orthorhombic sodium iron trifluoride (NaFeF3) [Pnma], (100) surface, 5.7 Å thin film | HSE06 hybrid DFT | magnetic moment 0.80 μB/atom
cubic Ni12ZnGe3 [Im-3m] | r2SCAN meta-GGA | magnetic moment 0.16 μB/atom
tetragonal Co2PdAl3(110) surface [P4/mmm], 4.0 Å thin film | HSE12s | magnetic moment 0.60 μB/atom
orthorhombic Co4Ni(001) surface [Immm], 6.1 Å thin film | PBEsol+SOC | magnetic moment 1.51 μB/atom
tetragonal Co5Si [P4/mmm] | r2SCAN meta-GGA | magnetic moment 1.23 μB/atom
MnCo2Pb [Fm-3m] | r²SCAN+rVV10 | magnetic moment 1.36 μB/atom
Co3Zn [R-3m], (11-20) surface, 3.8 Å film | HSE06 hybrid DFT | magnetic moment 1.44 μB/atom
RhCo3Pt, thin film exposing the (11-20) face, ca. 8 Å thick, outermost rhodium exchanged for copper | HISS | magnetic moment 1.43 μB/atom
tetragonal CsK2OsO4(100) surface [I-4m2], 6.4 Å thin film | r2SCAN meta-GGA | magnetic moment 0.12 μB/atom
tetragonal Fe5Co3PdNi [P4mm] | vdW-DF | magnetic moment 1.96 μB/atom
TiCrAl6 [P4/mmm] | TM | magnetic moment 0.24 μB/atom
hexagonal Ru2CoNi(11-20) surface [P-6m2], 3.9 Å thin film | DFT (PBEsol) | magnetic moment 0.71 μB/atom
cubic WMo2Cr [F-43m] | r2SCAN meta-GGA (remark: doubtful) | magnetic moment 0.11 μB/atom
monoclinic Ti2Cr2C3(001) surface [C2/m], 9.6 Å thin film | r2SCAN meta-GGA | magnetic moment 0.37 μB/atom
tetragonal Ba2CuSi2O7 [P-42_1m] | DFT (PBEsol) | magnetic moment 0.08 μB/atom
rhombohedral Cr2Pd2C(10-11) surface [R-3m], 7.2 Å thin film | HSEsol | magnetic moment 1.22 μB/atom
rhombohedral Fe6Ga(0001) surface [R-3m], 11.4 Å thin film | DFT (PBEsol) | magnetic moment 1.99 μB/atom
NiFe, thin film exposing the (110) face, approximately 10 Å thick, {110} in cubic notation, with cobalt replacing the outermost iron | vdW-DF-cx | magnetic moment 1.54 μB/atom
Co2Ni2PdPt5Cu6 [P1] | HSE06 hybrid DFT | magnetic moment 0.45 μB/atom
trigonal Fe2Co3Ga [P-3m1] | DFT (PBEsol) | magnetic moment 1.60 μB/atom
tetragonal MnFeHfSi2 [I-4m2] | DFT-LDA | magnetic moment 0.55 μB/atom
trigonal BaRhTeO6 [P312] | r2SCAN meta-GGA | magnetic moment 0.11 μB/atom
Co4Pt5Cu [P4/mmm], (101) surface, 10.6 Å film | DFT (PBEsol) | magnetic moment 0.94 μB/atom
orthorhombic CoPdNi4 [Cmmm] | HSE06 hybrid DFT (remark: doubtful: the cell isn't fully relaxed) | magnetic moment 0.99 μB/atom